Computed values

[rVV10] Zr3PdCu2Al3 (P31m), neutral Zr-on-Cu antisite, 27-atom cell, from the pure elements (remark: doubtful: it includes the strain energy of another functional's geometry): defect formation energy = 2.7 eV
[r²SCAN] Ge2TeS2 (No. 9), V_Ge^{×} center (4-fold site), 30-atom cell: mean outward relaxation of the nearest neighbours around the defect = -0.077 angstrom, maximum change in position of a host atom = 1.517 angstrom
[DFT-LDA] SrGe2Br6 (No. 12) (remark: doubtful: it includes the strain energy of another functional's geometry): formation energy per atom = -1.4 eV atom⁻¹
[HSE06+D3(BJ)] AgNCO (No. 11), Ge_C center, 6.25% Ge (remark: doubtful: the cell isn't fully relaxed): calculated largest gap near EF = 3.660 eV, calculated gap between the highest occupied and lowest unoccupied levels = 3.660 eV
[HSE] Na3NiF6 (No. 14), Cl_F center (site 2 of 3), 1 in 24: energy of substitution = 2.3 eV
[GGA-PBEsol] NbMoNi14 (No. 123): lattice constant a = 5.018 angstrom, lattice parameter c = 6.999 angstrom
[r²SCAN] Ir3Ni (No. 47): density of states within about 0.2 eV of the Fermi energy = 1.079 states/eV per atom, average Fermi velocity = 3.561 10⁵ m/s
[WC] SnGe5 (No. 186), Bi_Ge center (site 4 of 5), 1 in 40 (remark: doubtful: it includes the strain energy of another functional's geometry): energy of substitution = 0.8 eV
[r²SCAN] Hf2Al (No. 194): volume per atom = 20 Å^3/atom
[r²SCAN] Ga3BAs4 (P3m1), neutral As vacancy (site 3 of 4), 32-atom cell: maximum change in position of a host atom = 0.379 angstrom
[r²SCAN+SOC] (001) Ba3Cu2Si4 surface (No. 12), 8.7 Å film: specific surface energy = 0.9 J/m^2
[r²SCAN] GaAl3P2As2 (No. 115), Ge_Al center (next to 4 As), 1 in 12: energy of substitution = 2.0 eV